Simulation summary

Q: What does harmonic transition-state theory on rev-vdW-DF2 give for the reaction RuO(dmbd)* → RuO* + dmbd* on Ru(10-11) (dmbd: 2,3-dimethylbutadiene) (remark: this method missed its lab check on barriers; the barrier may be far too high, as the path may not begin at the reactant's lowest pose; an earlier saddle may be higher; only an estimate, as no saddle converged)?
A: The log10 k<sub>f</sub>(200 °C) in s⁻¹ is -1.9, the log10 k<sub>f</sub>(300 °C) in s⁻¹ is 0.7, the log10 k<sub>f</sub>(400 °C) in s⁻¹ is 2.5 and the lg(k<sub>rev</sub>/s⁻¹) at 300 °C, site-normalised, unit coverages is -0.1.

Q: What does harmonic transition-state theory on r2SCAN+rVV10//rev-vdW-DF2 give for the dissociation step *Zn(C<sub>2</sub>H<sub>5</sub>)<sub>2</sub>F → *Zn(C<sub>2</sub>H<sub>5</sub>)F + *C<sub>2</sub>H<sub>5</sub> on the (110) facet of Mo (remark: the same calculation in rev-vdW-DF2 missed its lab check on barriers; a bond is so stretched that an adsorbate may be little more than its pieces; only an estimate, as no saddle converged)?
A: The log10 k<sub>f</sub>(200 °C) in s⁻¹ is 11.0, the log10 k<sub>f</sub>(300 °C) in s⁻¹ is 11.2 and the log10 k<sub>f</sub>(400 °C) in s⁻¹ is 11.3.